| compound | symmetry | method | g(E_F) [per eV per atom] |
|---|---|---|---|
| Pd₃PtAu₂ | P4/mmm, no. 123 | r²SCAN | 0.73 |
| Au₃InBi | P2₁/m, no. 11 | r²SCAN | 0.38 |
| YScZn₄ | P6/mmm, no. 191 | r²SCAN | 0.48 |
| Y₃GaO | Pm3̄m, no. 221 | r²SCAN | 0.54 |